{"formula": "W7Mo5 (100) surface", "sg": "C2/m", "case": "6.7 Å thick film", "xc": "HSE06", "work function Φ [eV]": 4.9}
{"formula": "Zr5Ru", "sg": "P4/mmm", "xc": "r2SCAN-L", "DOS near E_F (about ±0.4 eV) [states/eV per atom]": 1.137}
{"formula": "ordered Ga0.5Al0.5P (001) surface", "sg": "P2/m", "case": "19.4 Å thick film", "xc": "LDA", "CBM depth below vacuum [eV]": 4.2}
{"formula": "ordered PtS0.5Te1.5", "sg": "C2/m", "xc": "HSE06+D3(BJ)", "computed band gap [eV]": 0.0}
{"formula": "caesium hexachlororuthenate(IV)", "sg": "Fm-3m", "case": "strontium dopant on a cesium site (SrCs), sublattice concentration 1/8", "xc": "r2SCAN+rVV10", "total spin magnetic moment of the cell [μ_B]": 7}
{"formula": "hexagonal GST147", "sg": "P-3m1", "case": "niobium dopant on an antimony site (NbSb) (site 2 of 2), sublattice concentration 1/16", "xc": "r2SCAN+rVV10", "total spin magnetic moment of the cell [μ_B]": 2, "largest local magnetic moment (spin contribution) [μ_B]": 1.543}
{"formula": "B4 magnesium selenide", "case": "iridium dopant on a magnesium site (IrMg), sublattice concentration 1/36", "xc": "r²SCAN", "total spin magnetic moment of the cell [μ_B]": 3, "largest local magnetic moment (spin contribution) [μ_B]": 1.737}
{"formula": "TiSnS4", "sg": "P21/c", "xc": "GGA-PBEsol", "V/N [A^3/atom]": 19}